[DFT (r2SCAN)] tetragonal ZrGeO4 (zirconium germanate) (space group I4_1/amd): ΔE_f = -2.78 eV per atom